| Crystal | Case | Method | Nearest-neighbour Mg–Te distance, charge state +2 [angstrom] |
|---|---|---|---|
| cubic cadmium telluride | interstitial Mg atom | DD-RSH-CAM | 2.77 |